Calculated properties

Ti₃AuH₃ (Pm3̄n) by r2SCAN meta-GGA -> orbital-resolved DOS at E_F for Ti 3d (eV⁻¹ per Ti atom) 0.71, orbital-resolved DOS at E_F for Au 5d (eV⁻¹ per Au atom) 0.11, orbital-resolved DOS at E_F for H 1s (eV⁻¹ per H atom) 0.005
LaMg2PtIn (I4mm) by r2SCAN meta-GGA -> orbital-resolved DOS at E_F for La 5d (eV⁻¹ per La atom) 0.75, orbital-resolved DOS at E_F for La 4f (eV⁻¹ per La atom) 0.10, orbital-resolved DOS at E_F for Pt 5d (eV⁻¹ per Pt atom) 0.16, orbital-resolved DOS at E_F for In 5s (eV⁻¹ per In atom) 0.041, orbital-resolved DOS at E_F for In 5p (eV⁻¹ per In atom) 0.76
Ca₂AgSb (P4/mmm) by r²SCAN+rVV10 -> orbital-resolved DOS at E_F for Ca 3d (eV⁻¹ per Ca atom) 0.16, orbital-resolved DOS at E_F for Ag 4d (eV⁻¹ per Ag atom) 0.021, orbital-resolved DOS at E_F for Sb 5s (eV⁻¹ per Sb atom) 0.009, orbital-resolved DOS at E_F for Sb 5p (eV⁻¹ per Sb atom) 0.40
Y2Ni2Ag (Cmmm) by r2SCAN meta-GGA -> orbital-resolved DOS at E_F for Y 4d (eV⁻¹ per Y atom) 0.87, orbital-resolved DOS at E_F for Ni 3d (eV⁻¹ per Ni atom) 0.55, orbital-resolved DOS at E_F for Ag 4d (eV⁻¹ per Ag atom) 0.060